Simulation summary

Sr2Pb3 [No. 127] | r2SCAN | electric field gradient (EFG) V_zz at strontium nuclei 3.38 ×10²¹ V/m² | η_Q(Sr) 0.56 | magnitude of the Sr quadrupole coupling constant 25.0 MHz | highest Sr NQR frequency 4.05 MHz